Calculated properties

According to DFT (r2SCAN), a defect pair of a Be-on-Ga substitution and interstitial Li in beta-Ga2O3 (C2/m, no. 12) (charge 0, on the Ga site with 4 O at 1.84 to 1.87 Å, atom: Be with 3 O at 1.55 to 1.59 Å and 1 Li at 2.27 Å, part of the defect) has a Bader charge of Be (ground state) of 1.72 e.